Calculated properties

Within mBEEF, L21 NbCo₂Al (remark: doubtful) is found to have a degree of spin polarisation around EF of 91.87 %.
Within DFT-r2SCAN, the (111) surface plane of Y₂FeGa₆ (No. 225) (9.9-Å-thick slab) (remark: doubtful) is found to have a degree of spin polarisation around EF of 2.47 %.
A (100) surface slab of MnPd₂Ga (~8 Å thick ({110} of the parent tetragonal lattice), outermost Ga replaced by In) was studied in DFT-HSE06 (remark: doubtful), where its degree of spin polarisation around EF equals -4.57 %.
Within DFT-HSE06, a neutral O interstitial in LaCr2Si2C (P4/mmm) (24-atom cell) is found to have a degree of spin polarisation around EF of 4.05 %, a total spin moment ms of the cell of 14.27 Bohr magnetons and a largest local spin magnetic moment μ_spin of 2.028 Bohr magnetons.
The (100) surface plane of dicobalt germanide (No. 62) (4.9-Å-thick slab) was studied in DFT-HSE06 (remark: doubtful), where its degree of spin polarisation around EF equals 18.70 %.
Within MGGAC, a Zn atom occupying an Al lattice site (site 1 of 4) in NiCu₃Al₂ (No. 156) (with 25% zinc) is found to have a degree of spin polarisation around EF of -13.51 % and a largest local spin magnetic moment μ_spin of 0.442 Bohr magnetons.
The (100) surface plane of Hf₂IrCo₂ (No. 127) (9.9-Å-thick slab) was studied in DFT (LDA), where its degree of spin polarisation around EF equals -34.31 % and its largest local spin magnetic moment μ_spin equals 1.486 Bohr magnetons.
Within DFT-r2SCAN, a Ru atom occupying a vanadium lattice site in paramontroseite vanadium dioxide (with 25% ruthenium) (remark: doubtful) is found to have a degree of spin polarisation around EF of 5.63 % and a total spin moment ms of the cell of 2.999 Bohr magnetons.
Within GAM, a P atom occupying an O lattice site in rhombohedral vanadium sesquioxide (on 1 of 24 sublattice sites) is found to have a degree of spin polarisation around EF of 95.93 %, a total spin moment ms of the cell of 31 Bohr magnetons and a largest local spin magnetic moment μ_spin of 1.992 Bohr magnetons.
Within DFT-r2SCAN, the (0001) surface plane of Fe₆Ga (No. 166) (17.1-Å-thick slab) (remark: doubtful) is found to have a degree of spin polarisation around EF of -21.30 %.
Nb substituting for U in UNi2 (P63/mmc) (1 in 12) was studied in DFT-PBEsol, where its degree of spin polarisation around EF equals 20.99 %.
The (110) surface plane of CoPt₃Cu₂ (No. 25) (4.3-Å-thick slab) was studied in DFT-r2SCAN (remark: doubtful), where its degree of spin polarisation around EF equals -27.03 %.
The (110) surface plane of TiNb₂Mn₃ (No. 123) (4.2-Å-thick slab) was studied in DFT-PBEsol (remark: doubtful), where its degree of spin polarisation around EF equals -27.75 %.
Within DFT-r2SCAN, the (101̄0) surface plane of Pd₅Ni (No. 155) (6.7-Å-thick slab) (remark: doubtful) is found to have a degree of spin polarisation around EF of -59.48 %.
Within DFT-PBEsol, a neutral Cu-on-Al antisite defect in copper aluminate spinel (28-atom simulation cell) is found to have a degree of spin polarisation around EF of -41.23 %, a total spin moment ms of the cell of 2.134 Bohr magnetons and a largest local spin magnetic moment μ_spin of 0.510 Bohr magnetons.
A Re substitutional in 3C-silver (on 1 of 27 sublattice sites) was studied in AM05, where its degree of spin polarisation around EF equals -24.63 %.
Hf substituting for Eu in EuLaI4 (C2/c) (1 in 4) was studied in DFT-HSE06, where its degree of spin polarisation around EF equals 24.36 %, its total spin moment ms of the cell equals 23.67 Bohr magnetons and its largest local spin magnetic moment μ_spin equals 7.011 Bohr magnetons.
The (100) surface plane of Mn₂FeCo (No. 119) (3.5-Å-thick slab) was studied in DFT-PBEsol, where its degree of spin polarisation around EF equals -13.21 %.
Within DFT-r2SCAN, a Sn atom occupying an Al lattice site in WFe₂Al (No. 123) (on 1 of 8 sublattice sites) (remark: doubtful) is found to have a degree of spin polarisation around EF of 0.19 %, a total spin moment ms of the cell of 0.467 Bohr magnetons and a largest local spin magnetic moment μ_spin of 2.202 Bohr magnetons.
Within r2SCAN+rVV10, a Sn atom occupying a Fe lattice site (next to 4 Fe and 4 Ga) in D03 Fe₃Ga (No. 225) (on 1 of 24 sublattice sites) is found to have a degree of spin polarisation around EF of -50.24 %, a total spin moment ms of the cell of 58.22 Bohr magnetons and a largest local spin magnetic moment μ_spin of 2.714 Bohr magnetons.
A Hf atom occupying a Ti lattice site in Ti₂Co₃Ni (No. 166) (on 1 of 8 sublattice sites) was studied in DFT-r2SCAN, where its degree of spin polarisation around EF equals -28.79 %, its total spin moment ms of the cell equals 11 Bohr magnetons and its largest local spin magnetic moment μ_spin equals 1.590 Bohr magnetons.
Ag3Ni3TeO8 (C2/m) was studied in DFT-HSE06 (remark: doubtful: the average over energy may be far from the value at the Fermi level itself, and can even change the other way), where its degree of spin polarisation around EF equals 97.24 %.
The (110) surface plane of MnNi₂Ga₃ (No. 123) (7.7-Å-thick slab) was studied in DFT-r2SCAN, where its degree of spin polarisation around EF equals -7.43 % and its largest local spin magnetic moment μ_spin equals 3.961 Bohr magnetons.
A Mn atom occupying a Ti lattice site (site 1 of 2) in SrTi₄O₈ (No. 166) (on 1 of 8 sublattice sites) was studied in DFT-r2SCAN (remark: doubtful), where its degree of spin polarisation around EF equals 46.06 %.